alpha-Pt2Si by PBEsol → elastic Debye temperature 289.3 K
monoclinic CsLiO2 in C2/c by SevenNet-l3i5 (machine-learned potential) (remark: doubtful: it relaxed to a cell whose proportions differ from the given one's by over 8%) → shear modulus (Hill average) 6.36 GPa, Young's modulus (Hill average) 17.19 GPa, Poisson's ratio (Hill average) 0.350, longitudinal speed of sound in a polycrystal 2.897 km/s, transverse speed of sound in a polycrystal 1.391 km/s, elastic Debye temperature 167.0 K
cubic Cu3LuMn4O12 in Im-3, lattice parameters set to LuV4Cu3O12 values by HSE06 (remark: doubtful) → computed band gap 0.0 eV
ScNi4Zn in F-43m, +1.5% biaxial strain in the (001) plane by SG4 → computed band gap 0.0 eV
triclinic C20H14N4 in P-1, at 3 GPa by HSE06+D3 → computed band gap 2.5 eV
orthorhombic AgAl4CoPt2 in Cmmm by PBEsol (remark: without LO-TO splitting) → top optical phonon 333 cm⁻¹
trigonal Ga2S4Zn in P-3m1, lattice parameters set to ZnIn2S4 values by MGGAC → hole mass (harmonic mean over directions) 0.606 m_e
monoclinic C4HClN2S2 in P21/c by vdW-DF2 → computed band gap 1.7 eV